According to r2SCAN+SOC, the CsCdInP2 (100) surface [C2/m] (6.8 Å slab) has a surface energy of 0.3 J/m².

At the HISS level, the YScInN3 (100) surface [P4/nmm] (9.9 Å slab) (remark: doubtful: it includes the strain energy of another functional's geometry) shows a surface energy of 2.3 J/m².

According to DFT-r2SCAN, the Ba5Sr2 (11-20) surface [R-3m] (6.8 Å slab) has a surface energy of 0.3 J/m².

At the DFT (LDA) level, the magnesium sulfide (10-10) surface [P6_3mc] (3.5 Å slab) (remark: doubtful: it includes the strain energy of another functional's geometry) shows a surface energy of 0.9 J/m².

At the DFT-HSE06 level, the (100) surface of Ta2NbGa2 [P4/mbm] (13.7 Å film) (remark: doubtful: it includes the strain energy of another functional's geometry) shows a surface energy of 2.9 J/m².

At the DFT-HSE06 level, the (001) surface of VNbO4 [C2/m] (12.5 Å film) shows a surface energy of 0.7 J/m².

According to DFT-PBEsol, the Na2AuCoO4 (010) surface [Amm2] (5.4 Å slab) (remark: not the ground state) has a surface energy of 0.3 J/m².

At the DFT-HSE06 level, the SrMg2InGe (100) surface [I4mm] (9.1 Å slab) (remark: doubtful: it includes the strain energy of another functional's geometry) shows a surface energy of 0.8 J/m².

At the DFT-r2SCAN level, the Ba2CaTaO6 (010) surface [C2/m] (8.9 Å slab) (remark: doubtful: it includes the strain energy of another functional's geometry) shows a surface energy of 1.1 J/m².

At the PET-MAD-S 1.6 (machine-learned potential) level, the MgY3Ir3Zn2 (010) surface [Amm2] (18.3 Å slab) shows a surface energy of 1.6 J/m².

According to DFT (LDA), the SnGeO4 (001) surface [C2/m] (22.3 Å slab) (remark: doubtful: it includes the strain energy of another functional's geometry) has a surface energy of 0.7 J/m².

At the DFT-HSE06 level, the (010) surface of Ti5C4O [Immm] (8.5 Å film) (remark: doubtful: it includes the strain energy of another functional's geometry) shows a surface energy of 1.6 J/m².

According to DFT-r2SCAN, the (100) surface of La6PtZn5 [Cmmm] (7.8 Å film) has a surface energy of 0.9 J/m².

According to DFT-HSE06, the (100) surface of MgIrGe [P4/nmm] (10.2 Å film) (remark: doubtful: it includes the strain energy of another functional's geometry) has a surface energy of 1.4 J/m².

According to DFT-PBEsol, the (100) surface of PdAg3 [Pmmn] (4.7 Å film) has a surface energy of 1.2 J/m².

According to r2SCAN+SOC, the CaMg5Ga2 (100) surface [Immm] (10.1 Å slab) (remark: doubtful: it includes the strain energy of another functional's geometry) has a surface energy of 0.8 J/m².